DFT results

At the PET-OMAD-S (machine-learned potential) level, a neutral Se antisite on the Mg site (SeMg) in a sheet of MgNSe<sub>3</sub> (supercell size: 30 atoms, reference: pure elements) shows a defect formation enthalpy ΔH<sub>f</sub> of 2.71 eV.
At the PET-OMat-S (machine-learned potential) level, a neutral vacancy on the Cd sublattice (VCd) in wurtzite CdS in P6<sub>3</sub>mc, no. 186 (36-atom supercell, Cd-rich conditions) shows a defect formation enthalpy ΔH<sub>f</sub> of 3.72 eV.
According to optB86b-vdW, a neutral vacancy on the Ti sublattice (VTi) (site 2 of 2) in hexagonal Ti<sub>4</sub>ZnSiC<sub>2</sub> in P-6m2, no. 187 (supercell size: 32 atoms, reference: pure elements) (remark: doubtful: it includes the strain energy of another functional's geometry) has a defect formation enthalpy ΔH<sub>f</sub> of 4.65 eV.
At the SevenNet-l3i5 (machine-learned potential) level, a neutral W antisite on the Ti site (WTi) in trigonal TiWCu in P3m1, no. 156 (supercell size: 27 atoms, reference: pure elements) shows a defect formation enthalpy ΔH<sub>f</sub> of 1.12 eV.
According to LDA, a neutral Zn interstitial in Zn2SSe in P-4m2 (32-atom cell, from the pure elements) (remark: doubtful: it includes the strain energy of another functional's geometry) has a defect formation enthalpy ΔH<sub>f</sub> of 2.62 eV.
At the PET-OMat-S (machine-learned potential) level, a neutral Hf vacancy in HfSiO4 in I41/amd (36-atom cell, from the pure elements) shows a defect formation enthalpy ΔH<sub>f</sub> of 17.91 eV.
At the r²SCAN level, a neutral vacancy on the W sublattice (VW) in K2PtCl6-type Rb<sub>2</sub>WCl<sub>6</sub> (supercell size: 36 atoms, reference: pure elements) shows a defect formation enthalpy ΔH<sub>f</sub> of 3.03 eV.
According to SevenNet-l3i5 (machine-learned potential), a neutral S vacancy (next to 3 Sn) in TiSnS4 in P-3m1 (24-atom cell, from the pure elements) (remark: doubtful: it includes the strain energy of another functional's geometry) has a defect formation enthalpy ΔH<sub>f</sub> of 1.31 eV.
At the r2SCAN+D3(BJ) level, a neutral vacancy on the Zr sublattice (VZr) in trigonal ordered Hf<sub>0.5</sub>Zr<sub>0.5</sub>SeTe in P3m1, no. 156 (supercell size: 24 atoms, reference: pure elements) (remark: doubtful: the cell, or its vacuum, may be too small for this result) shows a defect formation enthalpy ΔH<sub>f</sub> of 5.47 eV.
According to PBEsol, a neutral Ta antisite on the Nb site (TaNb) (site 2 of 3) in monoclinic HfTa<sub>2</sub>Nb<sub>3</sub>N<sub>6</sub> in Pm, no. 6 (supercell size: 24 atoms, reference: pure elements) has a defect formation enthalpy ΔH<sub>f</sub> of 0.10 eV.
According to rev-vdW-DF2, a neutral Zn vacancy (site 1 of 3) in Zn3GeO4 in R3m (32-atom cell, from the pure elements) (remark: doubtful: the cells may differ in a second way, such as a distortion that only some of them made, so their differences needn't come from the stated change) has a defect formation enthalpy ΔH<sub>f</sub> of 0.31 eV.
According to PBEsol, a neutral vacancy on the F sublattice (VF) (site 2 of 3) in orthorhombic Mg<sub>3</sub>FeF<sub>8</sub> in Cmmm, no. 65 (supercell size: 24 atoms, reference: pure elements) has a defect formation enthalpy ΔH<sub>f</sub> of 6.50 eV.
According to PBEsol, a neutral Nb antisite on the Ti site (NbTi) in monoclinic TiNb<sub>2</sub>Mo<sub>4</sub> in Cm, no. 8 (supercell size: 28 atoms, reference: pure elements) has a defect formation enthalpy ΔH<sub>f</sub> of -0.07 eV.
According to PBEsol, a neutral Sn antisite on the Si site (SnSi) (site 2 of 2) in monoclinic ordered Sn<sub>1.5</sub>Ge<sub>0.5</sub>SiN<sub>4</sub> in Pm, no. 6 (supercell size: 28 atoms, reference: pure elements) has a defect formation enthalpy ΔH<sub>f</sub> of 3.33 eV.
At the PBE+D3(BJ) level, a neutral interstitial Li atom (Li<sub>i</sub>) in hexagonal ordered In<sub>0.5</sub>Ga<sub>0.5</sub>S in P-6m2, no. 187 (supercell size: 32 atoms, reference: pure elements) (remark: doubtful) shows a defect formation enthalpy ΔH<sub>f</sub> of -0.76 eV.
At the r2SCAN+D3(BJ) level, a neutral vacancy on the S sublattice (VS) in trigonal ordered Hf<sub>0.5</sub>Zr<sub>0.5</sub>SSe in P-3m1, no. 164 (supercell size: 24 atoms, reference: pure elements) shows a defect formation enthalpy ΔH<sub>f</sub> of 4.28 eV.
At the PET-OMat-S (machine-learned potential) level, a neutral vacancy on the Zr sublattice (VZr) (next to 3 C and 3 N) in trigonal Zr<sub>3</sub>CN<sub>2</sub> in P-3m1, no. 164 (supercell size: 24 atoms, reference: pure elements) shows a defect formation enthalpy ΔH<sub>f</sub> of 5.06 eV.
At the PBEsol level, a neutral Ba vacancy in Ba2ZrTiO6 in Fm-3m (40-atom cell, from the pure elements) shows a defect formation enthalpy ΔH<sub>f</sub> of 8.87 eV.
According to SevenNet-0 (machine-learned potential), neutral interstitial O (O<sub>i</sub>) in monoclinic ordered Mg<sub>0.25</sub>Cd<sub>0.5</sub>Zn<sub>0.25</sub>O in Pm, no. 6 (supercell size: 32 atoms, reference: pure elements) has a defect formation enthalpy ΔH<sub>f</sub> of 1.28 eV.
According to revPBE, a neutral Se antisite on the S site (SeS) in trigonal ordered Mg<sub>0.5</sub>Cd<sub>0.5</sub>S<sub>0.5</sub>Se<sub>0.5</sub> in P3m1, no. 156 (supercell size: 36 atoms, reference: pure elements) (remark: doubtful: it includes the strain energy of another functional's geometry) has a defect formation enthalpy ΔH<sub>f</sub> of 0.32 eV.
According to PBEsol, a neutral Mg antisite on the Ag site (MgAg) in cubic Mg<sub>4</sub>Ag<sub>3</sub>Au in Im-3m, no. 229 (supercell size: 64 atoms, reference: pure elements) has a defect formation enthalpy ΔH<sub>f</sub> of 0.51 eV.
According to r²SCAN, a neutral Sc antisite on the As site (ScAs) in rock-salt ScAs (32-atom supercell, As-rich conditions) (remark: doubtful: it includes the strain energy of another functional's geometry) has a defect formation enthalpy ΔH<sub>f</sub> of 8.91 eV.
At the LDA level, a neutral S vacancy (site 3 of 6) in Cd5HgS6 in Pm (24-atom cell, from the pure elements) (remark: doubtful: it includes the strain energy of another functional's geometry) shows a defect formation enthalpy ΔH<sub>f</sub> of 2.39 eV.
At the PBEsol level, a neutral vacancy on the Rh sublattice (VRh) in A15 Nb<sub>3</sub>Rh (32-atom supercell, Rh-rich conditions) (remark: doubtful: it includes the strain energy of another functional's geometry) shows a defect formation enthalpy ΔH<sub>f</sub> of 4.69 eV.